Computed values

Calculations on MgCuIn (P-62m) with r2SCAN meta-GGA yield an optical absorption per unit volume of a small spherical particle in water between 400 and 700 nm of 8.6 μm²/μm³ and an optical absorption per unit volume of a small spherical particle in water between 700 and 1350 nm of 3.6 μm²/μm³.
Calculations on NaMn2InCl6 (C2/c) with r2SCAN+U+rVV10 yield an AFM–PM transition temperature T$_{N}$ of 24 K, a magnetic transition temperature (MFA) of 54 K, a Curie-Weiss temperature θ$_{CW}$ of -59 K, a bandwidth of the spin-wave dispersion of 5.4 meV, a maximum magnon velocity of 2.5 km s⁻¹ and a lowest magnon propagation speed of 0.75 km s⁻¹.
Calculations on SrTl$_{2}$LiI$_{5}$ (Cmc2$_{1}$) with r2SCAN+rVV10 yield a ⟨q$_{Bader}$⟩(Li) of 0.89 e, a ⟨q$_{Bader}$⟩(Tl) of 0.63 e, a ⟨q$_{Bader}$⟩(Sr) of 1.53 e and a ⟨q$_{Bader}$⟩(I) of -0.74 e.
With HSE06 hybrid DFT, we obtain for CrNa$_{2}$CsH$_{6}$ (Pnnm) a computed energy band gap of 4.02 eV.
Calculations on InAuI$_{4}$ (I$\bar{4}$) with r2SCAN+rVV10 yield a minimum indium–iodine bond distance d$_{min}$ of 2.75 Å and a minimum gold–iodine bond distance d$_{min}$ of 2.78 Å.
With r2SCAN meta-GGA, we obtain for NpPaK$_{2}$O$_{6}$ (Fm$\bar{3}$m) an absolute local spin moment on Np including SOC of 1.70 μB and a total spin moment M$_{spin}$ with spin–orbit coupling (SOC) of 1.88 μB per formula unit.
With r2SCAN meta-GGA, we obtain for Cu$_{3}$Pd$_{3}$B (Fd$\bar{3}$m) an imaginary part of the interband dielectric function at 3 eV of 11 and an imaginary part of the interband dielectric function at 5 eV of 5.6.
Calculations on hexagonal Mn$_{3}$Ge with r2SCAN meta-GGA yield a μ_Ge of -0.07 μB.